Computed values

Ba in P6/mmm was studied in PBEsol, where its density equals 3.964 g/cc, its mean nearest-neighbour distance equals 3.837 Å, its a equals 4.161 Å, its cell parameter along the c axis equals 3.837 Å and its shortest interatomic distance involving Ba equals 3.837 Å. In experiments on Ba (Im-3m), the density is 3.62 g/cm³ (298 K).

CdO3Zr in R3c ((10-10) biaxial strain, ε_∥ = +1%, ε_⊥ = 0) was studied in MACE-MPA-0+D3(BJ) (machine-learned potential), where its elastic strain energy equals 2.881 meV atom⁻¹ and its average in-plane stress (tensile positive) equals 3.400 GPa.